{"compound": "Ru2 Sc3 Si1", "space_group": "#123", "method": "HISS", "calculated band gap E_g [eV]": 0.00}
{"compound": "NbZrSnSe6", "space_group": "R3", "method": "optB86b-vdW", "calculated band gap E_g [eV]": 0.00}